Calculated properties

cadmium silicon phosphide [I-42d, tetragonal], titanium at the cadmium position (Ti_Cd), 1 in every 10 substituted by HLE17 => net spin moment of the cell 2 μB, largest spin moment on one atom 1.638 μB
VO2 [Cmcm], (110) surface, 9.3 Å film by DFT-PBEsol => magnetic moment 0.33 μB per atom